DFT results

1. Mg$_{4}$Pt$_{2}$Ga$_{3}$ (C2/m, no. 12), (110) surface plane, 8.1 Å thin film: r2SCAN average nearest-neighbor distance ⟨d$_{NN}$⟩ 2.577 Å, z$_{max}$ − z$_{min}$ of the slab's atomic positions 7.496 Å, minimum atomic pair distance r$_{min}$ 2.440 Å
2. Mg4Co (C2/c), (001) surface, 7.8 Å film: PBEsol average nearest-neighbor distance ⟨d$_{NN}$⟩ 2.492 Å, z$_{max}$ − z$_{min}$ of the slab's atomic positions 6.609 Å, minimum atomic pair distance r$_{min}$ 2.258 Å
3. ordered ZnSe$_{0.5}$Te$_{0.5}$ (Cm, no. 8), (010) surface plane, 8.3 Å thin film: HSE06 average nearest-neighbor distance ⟨d$_{NN}$⟩ 2.471 Å, z$_{max}$ − z$_{min}$ of the slab's atomic positions 6.891 Å, minimum atomic pair distance r$_{min}$ 2.401 Å
4. ordered Ba$_{0.5}$Sr$_{0.5}$F (R-3m, no. 166), (11-20) surface plane, 8.8 Å thin film: r2SCAN average nearest-neighbor distance ⟨d$_{NN}$⟩ 2.447 Å, z$_{max}$ − z$_{min}$ of the slab's atomic positions 6.769 Å, minimum atomic pair distance r$_{min}$ 2.360 Å
5. YIr4Ga6 (I-42m), (001) surface, 9.2 Å film: r2SCAN average nearest-neighbor distance ⟨d$_{NN}$⟩ 2.502 Å, z$_{max}$ − z$_{min}$ of the slab's atomic positions 8.146 Å, minimum atomic pair distance r$_{min}$ 2.408 Å
6. ScAuAg (P4/nmm, no. 129), (100) surface plane, 7.0 Å thin film: r2SCAN average nearest-neighbor distance ⟨d$_{NN}$⟩ 2.750 Å, z$_{max}$ − z$_{min}$ of the slab's atomic positions 5.282 Å, minimum atomic pair distance r$_{min}$ 2.707 Å
7. SrNiGe$_{2}$ (Cmmm, no. 65), (100) surface plane, 4.1 Å thin film: r2SCAN average nearest-neighbor distance ⟨d$_{NN}$⟩ 2.544 Å, z$_{max}$ − z$_{min}$ of the slab's atomic positions 2.659 Å, minimum atomic pair distance r$_{min}$ 2.277 Å
8. LaAuO (R-3m, no. 166), (11-20) surface plane, 10.1 Å thin film: HSE06 average nearest-neighbor distance ⟨d$_{NN}$⟩ 2.486 Å, z$_{max}$ − z$_{min}$ of the slab's atomic positions 8.517 Å, minimum atomic pair distance r$_{min}$ 2.277 Å
9. MgAgCu (P4/nmm, no. 129), (001) surface plane, 10.0 Å thin film: r2SCAN average nearest-neighbor distance ⟨d$_{NN}$⟩ 2.670 Å, z$_{max}$ − z$_{min}$ of the slab's atomic positions 8.039 Å, minimum atomic pair distance r$_{min}$ 2.457 Å
10. HfRhGe (P-62m, no. 189), (10-10) surface plane, 5.7 Å thin film: r2SCAN average nearest-neighbor distance ⟨d$_{NN}$⟩ 2.619 Å, z$_{max}$ − z$_{min}$ of the slab's atomic positions 4.383 Å, minimum atomic pair distance r$_{min}$ 2.494 Å
11. LaCuIrGe$_{2}$ (I-4m2, no. 119), (100) surface plane, 8.3 Å thin film: r2SCAN average nearest-neighbor distance ⟨d$_{NN}$⟩ 2.539 Å, z$_{max}$ − z$_{min}$ of the slab's atomic positions 6.841 Å, minimum atomic pair distance r$_{min}$ 2.390 Å
12. IrSF (P3m1, no. 156), nanosheet, 4 layers thick: r²SCAN+D3(BJ) average nearest-neighbor distance ⟨d$_{NN}$⟩ 2.247 Å, thickness between the outermost atoms 16.50 Å, average interlayer spacing 4.732 Å
13. Y$_{6}$Bi$_{3}$TeSe$_{2}$ (C2/m, no. 12), (010) surface plane, 12.8 Å thin film: r2SCAN average nearest-neighbor distance ⟨d$_{NN}$⟩ 2.975 Å, z$_{max}$ − z$_{min}$ of the slab's atomic positions 11.53 Å, minimum atomic pair distance r$_{min}$ 2.861 Å
14. Td-tungsten telluride, nanosheet, 2 layers thick: r²SCAN+rVV10 average nearest-neighbor distance ⟨d$_{NN}$⟩ 2.743 Å, thickness between the outermost atoms 11.34 Å, average interlayer spacing 7.192 Å
15. MnPd4Cu4, (110) film, about 11 Å thick (on the ordered crystal's own axes), with Au for the outermost Cu: PBEsol average nearest-neighbor distance ⟨d$_{NN}$⟩ 2.584 Å, thickness between the outermost atoms 9.475 Å, nearest-neighbor distance between a substituted site and the rest of the film 2.670 Å
16. BaPt2GeBi (P21/m), (100) surface, 14.3 Å film: r2SCAN average nearest-neighbor distance ⟨d$_{NN}$⟩ 2.689 Å, z$_{max}$ − z$_{min}$ of the slab's atomic positions 12.53 Å, minimum atomic pair distance r$_{min}$ 2.449 Å